Calculated properties

| compound | system | method | remark | result |
|---|---|---|---|---|
| C:H glass (48 at.% H, 1.693 g/cm3) | - | r2SCAN+rVV10 | a learned potential made the glass; this method failed its lab check; its conductivities tend to be low | 600 K thermal conductivity by the Allen-Feldman (AF) method 1.17 W/m-K |
| NbO glass (atomic ratio Nb:O = 28.6:71.4) | oxygen vacancy, mean of the individual site values, E_F at the valence band top, Δμ = 0 relative to the O2 molecule | HSE06 | this method failed its lab check; a learned potential made the glass | formation energy E^f[X^q] at q = +2 -3.64 eV; formation energy E^f[X^q] at q = +1 0.19 eV |